compound, space group, case, experiment, functional, remark, result
ZrSe3, P21/m, -, -, PBE+D3(BJ), -, average spacing between adjacent layers 9.248 Å
trigonal HgSeTe2Zn2, P3m1, "(11-20) slab, 4.3 Å thick film", -, PBEsol, -, average distance from each atom to its closest neighbor 2.511 Å; vertical distance between the film's topmost and bottommost nuclei 3.107 Å; minimum nearest-neighbour distance 2.368 Å
monoclinic Al3Ga4InSb8, Pm, -, -, r2SCAN+D3(BJ), -, harmonic mean of the directional hole effective masses 0.114 m0
orthorhombic ISbTe2, Pmma, "(0 0 1) slab, 5.7 Å thick film", -, PBEsol, -, work function φ 5.15 eV
monoclinic Mg4N8Si3Sn, C2, "V_Mg (q = 0) center (site 3 of 3), 32-atom supercell", -, PBE, -, average nearest-neighbor outward relaxation at the defect site 0.092 Å; max. displacement of host atoms 0.140 Å
trigonal GeN2Zn, P3m1, "Sb_Ge center, substitution level 1/9", -, PBEsol, "doubtful: the moment doesn't fit the electron count, so bands are partly filled on this k-mesh", net spin magnetisation per cell 0.755 μ_B; maximum local spin moment 0.119 μ_B
orthorhombic Ba2O6SnTi, Pmm2, -, -, r2SCAN+D3(BJ), -, calculated largest E_g near the Fermi energy 2.372 eV; calculated E_LUMO − E_HOMO 2.372 eV
trigonal SnTe4Zr, P-3m1, "Bi_Sn center, substitution level 1/4", -, rev-vdW-DF2, doubtful: it includes the strain energy of another functional's geometry, energy of substitution 0.32 eV
H2KNa, -, "thin film exposing the (110) face, ~10 Å slab cut parallel to {100} of the cubic parent structure, with Ag occupying the outermost K sites", -, LDA, -, thickness between the outermost atoms 7.450 Å; distance from a substituted site to the nearest host atom in the film 1.753 Å
rhombohedral HfO3Sn, R-3, "two-dimensional structure, thickness 1 layer", -, PBEsol, -, calculated VBM–CBM gap 3.55 eV
trigonal Al3AsP2, P3m1, "Ge_Al center (next to 4 P), substitution level 1/12", -, SevenNet-l3i5 (machine-learned potential), -, energy of substitution 1.36 eV
orthorhombic GaInTe2, I222, -, -, MACE-MPA-0 (machine-learned potential), -, enthalpy of formation -0.29 eV atom⁻¹
E-phase NiSiTi, -, "(0 1 0) slab, 7.3 Å thick film", -, PBE, -, average distance from each atom to its closest neighbor 2.366 Å; vertical distance between the film's topmost and bottommost nuclei 5.796 Å; minimum nearest-neighbour distance 2.264 Å
trigonal AlAsBSb, P3m1, "(11-20) slab, 3.8 Å thick film", -, LDA, doubtful: it includes the strain energy of another functional's geometry, surface energy per unit area 0.28 J/m²
cubic Fe, Fm-3m, -, "a = 3.59 Å (fcc, metastable fcc phase); Fe (α, bcc, Im-3m): density = 7.87 g/cm³ (298 K)", PBEsol, doubtful, cell length a 3.421 Å; density ρ 9.263 g/cc; average distance from each atom to its closest neighbor 2.419 Å; minimum nearest-neighbour distance 2.419 Å
Sn2SeTe, R-3m, "(11-20) surface, 6.5 Å film", -, r2SCAN, -, work function φ 4.38 eV
MnFe3F8, Cmmm, "neutral Mn-on-Fe antisite (site 1 of 2), 24-atom cell", -, PBEsol+U, not the ground state, net spin magnetisation per cell 35 μ_B; maximum local spin moment 4.705 μ_B
rhombohedral Bi, R-3m, "neutral O interstitial, 32-atom cell", -, PBE, -, max. displacement of host atoms 0.735 Å
bcc K, -, "(0 0 1) slab, 13.0 Å thick film", -, LDA, -, density of states within about 0.2 eV of the Fermi energy 0.653 states/eV per atom
trigonal AlCu2InO4, P-3m1, -, -, PBEsol, -, bulk elastic modulus 152 GPa
bct In, -, "Al_In center, substitution level 1/27", -, PBE, doubtful: it includes the strain energy of another functional's geometry, energy of substitution 0.47 eV
InGaAlSb3, P3m1, "neutral In-on-Al antisite, 24-atom cell, from the pure elements", -, PBE+D3, doubtful: it includes the strain energy of another functional's geometry, defect formation energy 0.06 eV
monoclinic Cs2FGaH5Li, Cm, -, -, PBEsol, -, bulk elastic modulus 15 GPa
GeSiO4, C2, -, -, r2SCAN, -, cell length a 8.890 Å; length of lattice vector b 5.025 Å; c 8.407 Å; lattice angle β of the conventional cell 91.01 °